| compound | space group | case | functional | remark | surface energy per unit area [J/m²] | expt. |
|---|---|---|---|---|---|---|
| Al2 As1 Ga1 P2(010) | Imm2 | t$_{film}$ = 17.6 Å | PBEsol | - | 1.02 | - |
| zincblende TaC(110) | - | t$_{film}$ = 11.8 Å | PET-OMat-S (machine-learned potential) | - | 2.02 | TaC (phase not stated): mean surface energy = 1.29 J/m² (1373 K) |
| As3 Ga2 In1(100) | I-4m2 | t$_{film}$ = 4.2 Å | r2SCAN | - | 0.52 | - |
| In | Im-3m | (111) surface, 7.7 Å film | LDA | doubtful: it includes the strain energy of another functional's geometry | 0.50 | In (I4/mmm): mean surface energy = 0.674 J/m² (high temperature, near melting point) |
| CoNiCu | P3m1 | (11-20) surface, 3.7 Å film | PBE | doubtful: it includes the strain energy of another functional's geometry | 2.53 | - |
| 3C-GaP(110) | - | t$_{film}$ = 7.8 Å | WC | - | 0.85 | surface energy = 1.9 J/m² (zinc-blende, (110) face) |
| ordered InP$_{0.5}$As$_{0.5}$(11-20) | R3m | t$_{film}$ = 4.3 Å | PBE | - | 0.40 | - |
| K3 P1(0001) | P6$_{3}$/mmc | t$_{film}$ = 20.3 Å | PW91 | doubtful: it includes the strain energy of another functional's geometry | 0.21 | - |
| Al2 Ga1 P3(100) | I-4m2 | t$_{film}$ = 5.8 Å | PBE | - | 0.90 | - |
| delafossite CuInO$_{2}$(11-20) | - | t$_{film}$ = 8.3 Å | PBEsol | - | 0.98 | - |
| PtPdGe2 | Pmn21 | (010) surface, 17.2 Å film | LDA | doubtful: it includes the strain energy of another functional's geometry | 1.74 | - |
| Hf2 N3 Nb1(001) | Immm | t$_{film}$ = 9.5 Å | SevenNet-0 (machine-learned potential) | - | 2.30 | - |
| Ni1 Si1(001) | Pmmn | t$_{film}$ = 18.7 Å | RPBE | - | 1.80 | - |
| CsKF2 | P4/mmm | (110) surface, 11.7 Å film | PBE | - | 0.08 | - |
| IrNiSi2 | Pmm2 | (110) surface, 4.5 Å film | PBEsol | - | 1.41 | - |
| Co1 Fe1 Si4(11-20) | R-3m | t$_{film}$ = 7.6 Å | PBEsol | doubtful | 1.88 | - |
| HfTaNbC3 | Imm2 | (010) surface, 9.0 Å film | PET-OMat-S (machine-learned potential) | - | 1.31 | - |
| Si4 V1 W1(010) | Cmmm | t$_{film}$ = 15.6 Å | PBE | doubtful: it includes the strain energy of another functional's geometry | 2.36 | - |
| 2H-LiNbS$_{2}$(11-20) | - | t$_{film}$ = 8.3 Å | PBEsol | - | 1.74 | - |
| Cd1 Si3 Sr1(100) | I4mm | t$_{film}$ = 4.6 Å | PBE | - | 0.49 | - |
| Cu2 Ti1(001) | Cmcm | t$_{film}$ = 10.9 Å | PET-OMAD-S (machine-learned potential) | - | 1.70 | - |
| Cd3 Os4 Si3(100) | C2/m | t$_{film}$ = 14.0 Å | PET-MAD-S 1.6 (machine-learned potential) | - | 1.29 | - |
| Ba1 Hf1 S3(11-20) | P3m1 | t$_{film}$ = 8.9 Å | PBEsol | - | 0.16 | - |
| wurtzite AlN | P63mc | (11-20) surface, 11.0 Å film | PBEsol | doubtful: it includes the strain energy of another functional's geometry | 2.38 | - |
| rock-salt ScN | Fm-3m | (001) surface, 20.1 Å film | revPBE | doubtful: it includes the strain energy of another functional's geometry | 0.97 | - |
| Zr2TiC3 | Immm | (001) surface, 19.5 Å film | PBEsol | doubtful: it includes the strain energy of another functional's geometry | 3.42 | - |
| rock-salt AgCl | Fm-3m | (110) surface, 21.2 Å film | PET-OMAD-S (machine-learned potential) | - | 0.38 | - |
| FeCoTe2 | Imm2 | (100) surface, 5.9 Å film | PBEsol | - | 0.84 | - |
| ordered ZnS$_{0.5}$Te$_{0.5}$(11-20) | R3m | t$_{film}$ = 6.1 Å | PBE | doubtful: it includes the strain energy of another functional's geometry | 0.28 | - |
| NbNO | I41md | (100) surface, 7.8 Å film | SevenNet-l3i5 (machine-learned potential) | - | 0.64 | - |
| wurtzite CdTe(10-10) | P6$_{3}$mc | t$_{film}$ = 16.2 Å | PW91 | doubtful: it includes the strain energy of another functional's geometry | 0.22 | - |
| Au(111) | Fm-3m | t$_{film}$ = 4.7 Å | r²SCAN+D3(BJ) | doubtful: it includes the strain energy of another functional's geometry | 1.18 | Au (fcc, Fm-3m): mean surface energy = 1.4 J/m² (solid surface tension) |